Simulation summary

r²SCAN+U gives Cu$_2$Mg$_7$O$_9$ (I4/mmm) (remark: the magnetic order is undecided) a largest atom-resolved magnetic moment of 0.70 μB, a saturation magnetization of 0.00 T and an energy change from FM to the most stable non-FM ordering of -21 meV per magnetic atom.
r²SCAN+U gives Ba$_2$CeTcO$_6$ (Fm-3m) a largest atom-resolved magnetic moment of 1.63 μB, a saturation magnetization of 0.00 T and an energy change from FM to the most stable non-FM ordering of -42 meV per magnetic atom.
r2SCAN gives MoFe$_9$Sb$_3$ (Ama2) (remark: the magnetic order is undecided) a largest atom-resolved magnetic moment of 2.89 μB, a saturation magnetization of 1.27 T, a magnitude of the spin polarisation P at the Fermi energy of 21 % and an energy change from FM to the most stable non-FM ordering of 4 meV per magnetic atom.
r²SCAN+U gives MnFeTi$_2$O$_6$ (P1) a largest atom-resolved magnetic moment of 4.13 μB, a saturation magnetization of 0.00 T and an energy change from FM to the most stable non-FM ordering of -13 meV per magnetic atom.
r2SCAN gives BeAl7Ta16O48 (Cmmm) a largest atom-resolved magnetic moment of 0.18 μB and a saturation magnetization of 0.02 T.
r2SCAN predicts that Ti$_2$CrOs$_3$ (P-3m1) has a largest atom-resolved magnetic moment of 2.29 μB, a saturation magnetization of 0.00 T, a magnitude of the spin polarisation P at the Fermi energy of 0.00 % and an energy change from FM to the most stable non-FM ordering of -73 meV per magnetic atom.
r²SCAN+U+rVV10 gives Cu$_3$O$_2$(O$_2$) (P-1) a largest atom-resolved magnetic moment of 0.65 μB, a saturation magnetization of 0.00 T and an energy change from FM to the most stable non-FM ordering of -49.3 meV per magnetic atom.
r2SCAN gives NiPt2Cu (R-3m) a largest atom-resolved magnetic moment of 1.04 μB, a saturation magnetization of 0.28 T, a magnitude of the spin polarisation P at the Fermi energy of 47 % and an energy change from FM to the most stable non-FM ordering of 39 meV per magnetic atom.
r2SCAN gives GdGa$_{18}$B$_5$N$_{24}$ (P1) (remark: the magnetic order is undecided) a largest atom-resolved magnetic moment of 6.78 μB.
r²SCAN+U gives NiMn$_2$TiO$_6$ (R3) a largest atom-resolved magnetic moment of 4.09 μB, a saturation magnetization of 0.00 T and an energy change from FM to the most stable non-FM ordering of -38 meV per magnetic atom.
r2SCAN predicts that In$_{15}$MoO$_{24}$ (C2) (remark: the magnetic order is undecided) has a largest atom-resolved magnetic moment of 1.33 μB, a saturation magnetization of 0.00 T, a magnitude of the spin polarisation P at the Fermi energy of 0.00 % and an energy change from FM to the most stable non-FM ordering of -2 meV per magnetic atom.
r2SCAN gives ScZr$_2$VN$_4$ (Cmmm) a largest atom-resolved magnetic moment of 1.76 μB, a saturation magnetization of 0.00 T, a magnitude of the spin polarisation P at the Fermi energy of 0.00 % and an energy change from FM to the most stable non-FM ordering of -35.1 meV per magnetic atom.